r2SCAN meta-GGA predicts that Hf<sub>3</sub>WN<sub>6</sub> (Cmc2<sub>1</sub>) has a formation energy of -1.43 eV atom⁻¹.
r2SCAN meta-GGA gives RhTe3 (Pnnm) a formation energy of -0.36 eV atom⁻¹.
r2SCAN+rVV10 gives CmSI (Pmmn) a formation energy of -1.93 eV atom⁻¹.
r2SCAN+rVV10 gives Ti<sub>2</sub>V<sub>3</sub>P<sub>5</sub> (Cmcm) a formation energy of -1.00 eV atom⁻¹.